Q: What does EAM (force field) give for MgFePt₂ (P4/mmm) (remark: doubtful: it relaxed to a cell whose proportions differ from the given one's by over 8%)?
A: The volume is 15.1 Å³ per atom.

Task: estimate the HISS result for Ta5Ru (Cmmm).
Answer: volume 17.1 Å³ per atom

Q: What does PBEsol give for Ti₂N₂O (I4/mmm)?
A: The volume is 14.0 Å³ per atom.

Task: estimate the PBEsol+D3 result for ZnAlAsSe (R3m) (-0.5% biaxial strain in the (0001) plane).
Answer: volume 21.9 Å³ per atom

Task: estimate the PBEsol result for FrK₃Cl₄ (Cmmm).
Answer: volume 33.9 Å³ per atom

Task: estimate the CHGNet 0.3.0 (machine-learned potential) result for Sr₄ZrPb₃O₁₂ (P1̄) (+0.8% biaxial strain in the (010) plane).
Answer: volume 15.2 Å³ per atom

Task: estimate the r2SCAN result for WRuIrCo (Pmmm).
Answer: volume 13.4 Å³ per atom

Task: estimate the SOGGA result for Cs₂K₂ZnP₂ (R3̄m).
Answer: volume 36.8 Å³ per atom

Task: estimate the LDA result for HfPb₂GeO₈ (Cmm2).
Answer: volume 12.1 Å³ per atom

Task: estimate the MS0 result for Co₂Sn₃Pb (Fmm2) (at 8 GPa).
Answer: volume 17.2 Å³ per atom

Q: What does vdW-DF2 give for ordered Cd₀.₇₅Zn₀.₂₅Se (Amm2)?
A: The volume is 30.6 Å³ per atom.

Q: What does PET-MAD-S 1.6 (machine-learned potential) give for CdPbF₆ (R3̄)?
A: The volume is 15.8 Å³ per atom.